Computed values

With rev-vdW-DF2, we obtain for C19Cr2Fe3O19Sb2 (P-1, #2) a computed lowest direct bandgap of 1.625 eV. Calculations on Ba3Te2O9 (R-3m, #166) with SOGGA11-X yield a computed lowest direct bandgap of 3.511 eV. With HSE06, we obtain for scandium indium aluminum nitride (ScInAl2N4) (P4/mmm, #123) (in the unit cell of ScInGa2N4) a computed lowest direct bandgap of 2.908 eV. With DD-r²SCANH, we obtain for C10H6S2 (P-1, #2) a computed lowest direct bandgap of 4.297 eV. With rVV10, we obtain for C10H6F6N2O2 (P-1) (at 2 GPa) a computed lowest direct bandgap of 2.905 eV. With N12, we obtain for C7H10NO5P (P-1) (at 2 GPa) a computed lowest direct bandgap of 3.435 eV. With PBEsol+D3, we obtain for indium gallium aluminum phosphide (In4GaAlP6) (Cm, #8) (in the unit cell of In4GaAlAs6) a computed lowest direct bandgap of 0.323 eV. Calculations on C6N6O3 (P2_1, #4) (P = 2 GPa) with HSE06+D3 yield a computed lowest direct bandgap of 3.995 eV. With MS-B86bl, we obtain for BaP2O4H4 (Ccce) (+0.5% uniaxial strain along [001]) a computed lowest direct bandgap of 5.864 eV. With HSE06+D3(BJ), we obtain for titanium tin selenide (TiSn2Se6) (R-3, #148) (in the unit cell of TiSn2S6) (remark: doubtful) a computed lowest direct bandgap of 0.799 eV. Calculations on In2Al6As6BiSb (Cm, #8) (strained +4.5% in shear between [100] and [010]) with HSE06 yield a computed lowest direct bandgap of 0.711 eV, a strain energy per atom of 4.867 meV per atom and a σ_shear of 1.328 GPa. Calculations on C6H6N4O2 (P-1, #2) (+2% (100) biaxial strain) with HSE06+D3(BJ) yield a computed lowest direct bandgap of 3.983 eV.